Simulation summary

When Hf5AlSn2 [C2/c] is calculated with WC, the DOS near EF (about ±0.4 eV) is 0.853 states/eV per atom.
We ran GGA-PBEsol on Nb4CoAs [P4/mcc] and found that its DOS near EF (about ±0.4 eV) is 0.831 states/eV per atom, its Voigt–Reuss–Hill shear modulus is 99.97 GPa, its E_Hill is 257.2 GPa, its elastic tensor component C11 is 326.0 GPa, its elastic tensor component C12 is 127.7 GPa and its elastic tensor component C13 is 138.5 GPa.
When ZrNbMn4 [P-3m1] is calculated with MS1 (remark: doubtful), the spin polarization around the Fermi energy is -17.00 % and the largest single-site spin moment (m_max) is 3.000 μ_B.
When the (11-20) surface of Cd3Hg2S2Te3 [R3m] (6.6 Å film) is calculated with mBEEF, the E_vac − E_VBM is 5.7 eV.
When the (001) surface of Ca3VN3 [Cmcm] (7.5 Å film) is calculated with LDA, the E_vac − E_VBM is 2.4 eV.
When a neutral vacancy on the Sc sublattice in Sc2Pt9Zn [P4/mmm] (24 atoms per supercell, pure elements as reference) is calculated with r²SCAN+SOC (remark: doubtful: it includes the strain energy of another functional's geometry), the E_form is 5.6 eV.
We ran GGA-PBEsol on PtCu8 [I4/mmm] and found that its volume is 12 A^3/atom.
When a neutral vacancy on the I sublattice in Rb4AuICl2 [P2/m] (32-atom simulation cell) is calculated with GGA-PBEsol, the total magnetic moment per cell is 1 μ_B and the largest single-site spin moment (m_max) is 0.018 μ_B.
When VNi2Ga [I4/mmm] is calculated with PBEsol+DMFT, the largest persistent d-electron local moment in the paramagnet is 0.413 μ_B, the largest instantaneous d-electron local moment is 1.917 μ_B and the ratio of the quasiparticle effective mass to the band mass is 1.450.
When a Pb-for-Sb substitution in a sheet of CoSb2O3Br2 (x_Pb = 25%) is calculated with r²SCAN+rVV10 (remark: not the ground state; doubtful), the electron work function is 5.8 eV.
We ran r²SCAN+D3(BJ) on a neutral Br vacancy (site 2 of 2) in PtBr2I2 [P-1] (30-atom cell) and found that its calculated width of the largest electronic gap close to EF is 0.647 eV and its calculated gap between the highest occupied and lowest unoccupied levels is 0.647 eV.
We ran optB88-vdW on Zr6Si2O15F [P1] (close pair) (remark: doubtful: it includes the strain energy of another functional's geometry) and found that its pairwise interaction energy ΔE_int (positive = repulsive) is 0.282 eV.
When a neutral Co-on-Si antisite defect (3-fold site) in Co2Hf3Si4 [C2/m] (27 atoms per supercell, pure elements as reference) is calculated with SevenNet-0 (machine-learned potential), the E_form is 0.3 eV.
When the (10-10) surface of SrAu6Si [R-3m] (9.7 Å film) is calculated with vdW-DF2, the electron work function is 4.3 eV.
When a BeTlCl3(001) slab [C2/m] (10.5 Å thick) is calculated with HSE, the calculated direct band gap is 5.426 eV.
We ran r²SCAN+D4 on ordered In0.2Al0.8P0.4As0.6 [I-4m2] and found that its calculated width of the largest electronic gap close to EF is 1.645 eV and its calculated gap between the highest occupied and lowest unoccupied levels is 1.645 eV.
We ran PET-OMAD-S+D3(BJ) (machine-learned potential) on an Al2NP(110) slab [Pmc21] (9.0 Å thick) and found that its γ_surf is 1.3 J m-2.
When Co2PdNi2 [R3m] is calculated with r²SCAN, the DOS near EF (about ±0.4 eV) is 1.018 states/eV per atom, the spin polarization around the Fermi energy is -71.62 % and the largest single-site spin moment (m_max) is 1.998 μ_B.
We ran r²SCAN+rVV10 on a MnAu2Zn(110) slab [Fm-3m] (4.4 Å thick) and found that its net magnetization is 1.2 μB/atom.
We ran r²SCAN+SOC on the (100) surface of LaAuAgGe2 [I-4m2] (8.7 Å film) (remark: doubtful: it includes the strain energy of another functional's geometry) and found that its γ_surf is 1.2 J m-2.
We ran TM on Ni3CuSn3 [Cm] and found that its calculated energy gap is 0.0 eV.
When a neutral Zn vacancy (next to 2 Se and 2 Te) in Hg3Zn2Se2Te3 [Cm] (30-atom cell) is calculated with HSE, the calculated width of the largest electronic gap close to EF is 0.700 eV and the calculated gap between the highest occupied and lowest unoccupied levels is 0.000 eV.
We ran r²SCAN on a RhIn2(111) slab [Fm-3m] (10.9 Å thick) and found that its mean NN distance is 2.712 angstrom, its z_max − z_min of the slab's atomic positions is 8.874 angstrom and its shortest interatomic distance is 2.707 angstrom.
We ran r²SCAN on a neutral vacancy on the La sublattice (8-fold site) in La5Sb3Br [P63/mcm] (36 atoms per supercell, pure elements as reference) and found that its E_form is 1.5 eV.
When neutral interstitial Ni in Rh2NiAl4 [R-3m] (28 atoms per supercell, pure elements as reference) is calculated with GGA-PBEsol, the E_form is -1.2 eV.
When In4GaScN6 [Pmm2] is calculated with MACE-MPA-0 (machine-learned potential), the Voigt–Reuss–Hill shear modulus is 49.52 GPa, the E_Hill is 130.6 GPa, the max. Γ phonon freq. (computed cell) is 607.0 cm-1, the mixing enthalpy with respect to Pmm2 Ga5ScN6 and Pmm2 In5ScN6 is 9.439 meV/atom, the Poisson's ratio νH in the Hill approximation is 0.319 and the vL (polycrystal) is 5.560 km s⁻¹.
When an Au-for-Rh substitution in V4Rh4Co [I4/mmm] (1 of 12 replaced) is calculated with SG4 (remark: doubtful: it includes the strain energy of another functional's geometry), the substitutional energy is 1.0 eV.
We ran HSE on a neutral vacancy on the I sublattice in PrBi2O4I [P4/mmm] (32-atom simulation cell) and found that its total magnetic moment per cell is 7.903 μ_B and its largest single-site spin moment (m_max) is 1.922 μ_B.
We ran AK13 on a vanadium-for-W substitution in Mg3WN4 [Pmn21] (1 of 4 replaced) and found that its total magnetic moment per cell is 1 μ_B and its largest single-site spin moment (m_max) is 0.258 μ_B.
When a Si-for-As substitution (4-fold site) in LaIrRhAs2 [Cmme] (1 of 12 replaced) is calculated with r²SCAN+SOC (remark: doubtful: it includes the strain energy of another functional's geometry), the substitutional energy is -0.4 eV.
We ran r²SCAN on a Pb-for-Tl substitution in TlGaO2 [Ima2] (1 of 8 replaced) and found that its calculated width of the largest electronic gap close to EF is 2.530 eV and its calculated gap between the highest occupied and lowest unoccupied levels is 0.000 eV.
When a (110) film of ThAu2In (about 12 Å thick) is calculated with r²SCAN, the DOS near EF (about ±0.2 eV) is 0.539 states/eV per atom.